Formula & Space group & System & Method & Result \\
\hline
Zr2MnPt9 & P4/mmm, no. 123 & - & BEEF-vdW & enthalpy of formation -0.81 eV atom⁻¹ \\
Ca4N2BrI & R-3m, no. 166 & - & PBEsol & cell volume per atom 21.0 Å³ per atom \\
2H-CuAlO2 & - & +0.5% biaxial strain in the (10-10) plane & HSE06 & m_e* 0.66 m_e \\
In3GaP4 & Amm2, no. 38 & - & PET-OMat-S (machine-learned potential) & cell volume per atom 25.0 Å³ per atom \\